First-principles data

LAK on r2SCAN geometries gives an O atom (bonded to 3 In and 1 Zn; 3.12 Å from the defect) at an O vacancy holding two H (charge +2; as one H on metal and a hydroxyl; the missing O was bonded to 4 Zn; nearest metals Zn at 1.9 Å, Zn at 1.9 Å, Zn at 2.0 Å, Zn at 2.0 Å and Ga at 3.6 Å) in amorphous In-Ga-Zn oxide (In:Ga:Zn = 5:1:6) (remark: such values missed their lab check; a learned potential made the glass; the sign means little, as η is near 1) a nuclear quadrupole coupling constant C_Q of ¹⁷O of 1.86 MHz.
HSE06 predicts that an As vacancy near the interface of Al2O3 on As-terminated GaAs(001) (0.7 Å into the GaAs from interface 1, the upper As-terminated (001) face of GaAs against Al2O3, at a site bonded to 2 Al + 2 Ga) (remark: one site in one model; includes a wider rearrangement of the stack; the defect moves or rebonds away from this site; the carrier is trapped on other atoms nearby; this method missed its lab check) has an effective U for charge state -1 of 1.20 eV.
LDA on r2SCAN+rVV10 geometries predicts that an MFM capacitor at 0 V (ferroelectric: Pca21 Hf0.5Zr0.5O2 (111), both electrodes: Ir (111)) (6 cation planes thick, ordered alloy, fcc Ir strained to fit the film, abrupt single-domain model, polarization counted from cubic fluorite, with 1 O added for each outermost cation at its top interface) (remark: not checked against measurements; such voltages were far off in lab checks, mostly with the wrong sign) has a built-in bias from the top-minus-bottom electron barrier difference at zero electric displacement of 0.81 V.
r2SCAN predicts that Si substituting for Sc at the coincidence interface of Al3Sc(111) with Si-terminated 3C-SiC(111) (one impurity atom per 1.16 nm², near-coincidence match of 4:13 surface cells, in-plane rotation 13.9°, misfit accommodated by straining SiC 4.1% and 4.1%) (remark: this method missed its lab check; an idealized interface, with no sites tried inside the SiC; the conductor would break within itself first; includes a transfer of charge that parted faces wouldn't have) has a change in ideal work of separation per segregant atom, Rice-Wang thermodynamic model, segregant on the SiC fracture surface (negative if embrittling) of 0.23 eV and a solute-induced change in the work of separation per unit area, with the solute left on the SiC fracture surface of 0.03 J m⁻².
RPBE predicts that diffusion of the pair of substitutional C and a vacancy on Si sites along the Σ11 (113)[1-10] symmetric tilt grain boundary in fluorite NiSi2 (remark: not checked against measurements; the defect's lowest form includes an antisite, and might come apart) has an Em along [1-10] of 2.00 eV, an Em along [33-2] of 3.07 eV, a lowest-direction migration energy relative to bulk of 0.67 eV and a migration barrier in the easiest direction minus the bulk's, plus the segregation energy of -1.16 eV.
PBEsol at r2SCAN's lattice predicts that the oxygen vacancy next to an interstitial hydrogen atom in wurtzite beryllium oxide in P6_3mc (defect charge -1, Cs point symmetry) has an average distance between the defect H atom and 2 neighboring Be atoms of 1.380 angstrom.
r2SCAN with half a core hole predicts that an O atom (neighbours Ga at 1.89 Å (which has 5 O), Zn at 1.96 Å (4 O), Zn at 2.02 Å (4 O)) in a-InGaZnO (In:Ga:Zn = 2:1:3) (sample 1, generated by quenching, no defect introduced, smeared by 1 eV, energy axis anchored to the peak position measured for ZnO) (remark: not checked against measurements; a learned potential made the glass) has an oxygen K-edge photoabsorption cross section at peak 1 of 2 of 1.14 Mb and a X-ray absorption cross-section σ at the 2nd of 2 O K-edge peaks of 0.48 Mb.
CCSD(T)//ωB97X-D3(BJ) predicts that the protolytic elimination of HBr from SiBr2F2 + HF to form SiBrF3 in the gas phase has a ΔrH(298 K) of -66.2 kJ/mol.
r2SCAN ΔSCF gives an O atom (of a hydroxyl; neighbours In at 2.15 Å (which has 5 O), In at 2.30 Å (7 O), In at 2.56 Å (7 O); H at 0.967 Å; 0.97 Å from the defect) at interstitial H (charge -1; as a hydroxyl; nearest metals In at 2.6 Å, In at 2.6 Å, Ga at 2.8 Å, Ga at 2.9 Å and In at 2.9 Å) in non-crystalline In-Ga oxide of metal composition In:Ga = 2:1 (remark: a learned potential made the glass; it may ionize in a larger cell; metals trap two of the electrons, and in HSE06 such forms are almost never as stable as charge +1; includes a lasting rearrangement of the glass; without the cell's charged background, about 0.2 eV higher per unit of positive charge) an O 1s core-level shift (CLS) from the mean O binding energy in the pristine film of 0.65 eV.
HSE06 gives lithium on the gallium site next to an interstitial hydrogen atom in hexagonal gallium nitride (charge +1, spin 1, about Cs symmetry, nucleus: Ga with 4 N at 1.91 to 1.99 Å and 1 Li at 2.59 Å, 1.99 Å from the atom with the most spin, mean of 2 alike) a ⁶⁹Ga quadrupole coupling constant of 25.0 MHz, an asymmetry parameter η of 0.43, a Voronoi spin population of the atom of -0.002 electrons, a s contribution to the site's PAW-sphere spin magnetisation of -0.005 electrons, an integrated p spin density inside the atomic PAW sphere of -0.006 electrons and a d contribution to the site's PAW-sphere spin magnetisation of 0.010 electrons.
optB88-vdW//rev-vdW-DF2 predicts that the reaction WCl6* + BH2* → WCl5* + BH2Cl* on W(110) (remark: this method puts whole depositions too far uphill) has a reaction energy at infinite separation of the adsorbed species of -2.95 eV.
r2SCAN predicts that interfacial Zr in the Ir(111)/Si3N4(0001) coincidence interface (beta polymorph of Si3N4) (solute replacing Ir, d = 0.3 Å from the interface plane, solute density 1/1.60 nm⁻², coincidence cell 25:3, twist 30°, ε(Si3N4) = 3.2%, 3.2%) (remark: not checked against measurements; an idealized interface, with no sites tried inside the Si3N4) has a solute binding energy relative to a substitutional site in bulk Ir, negative if bound of -1.64 eV.